First-principles data

1. F interstitial in amorphous Ga-Zn-O (Ga:Zn = 1:1), at a site where it rests at charge -1 as a fluoride ion, with F bonded to Zn at 1.97 Å, Zn at 2.08 Å, Zn at 2.25 Å, Fermi level at the conduction band minimum, against ½F2: HSE06 (relaxed in HSE06) (remark: a learned potential made the glass; not checked against measurements; one site in one model) formation energy in charge state -1 -3.21 eV
2. CH3N(C)CHCH adsorbed on Al/Co-terminated CoAl(110): r2SCAN+rVV10//rev-vdW-DF2 (remark: the same calculation in rev-vdW-DF2 missed its lab check; the energy of spin polarization is rev-vdW-DF2's; the program warned about an electronic state; the slab's lower magnetic state isn't used) E_f [CH4(g)/NH3(g)/H2(g) reference] 4.16 eV
3. oxygen vacancy near the a-SiO2/a-InGaZnO4 interface (model 2), 3.2 Å into the amorphous InGaZnO4 from interface 1, at a site bonded to 2 Ga + 1 Zn, Fermi level at the VBM of amorphous InGaZnO4, against O2 molecules: HISS (remark: one site in one model; not converged with the cell's size; not checked against measurements) defect formation energy in charge state +1 1.71 eV, defect formation energy in charge state 0 4.35 eV
4. cyclo[CH2CH2CH2CHCHCH]/tetragonal MoSi2(112) (Si-terminated): RPBE//rev-vdW-DF2 (remark: the same calculation in rev-vdW-DF2 missed its lab check) ΔE_form (ref. CH4(g) and H2(g)) 6.17 eV